Computed values

tetragonal Cs1 Cu1 N2 Sn1 [P-4m2, tetragonal] by PET-OMat-S (machine-learned potential) (remark: without LO-TO splitting) => ω_max(Γ) 383 cm^-1
rhombohedral Al5 As4 P1 [R3m, rhombohedral] by PET-OMat-S (machine-learned potential) (remark: without LO-TO splitting) => ω_max(Γ) 430 cm^-1
tetragonal Bi4 Ca2 Hf1 Mn1 [P-4m2, tetragonal] by SevenNet-0 (machine-learned potential) (remark: without LO-TO splitting) => ω_max(Γ) 115 cm^-1
trigonal Cu2 Ga1 In1 O4 [P-3m1, trigonal], +1.5% uniaxial strain along [0001], other dimensions held by GGA-PBEsol (remark: without LO-TO splitting) => ω_max(Γ) 691 cm^-1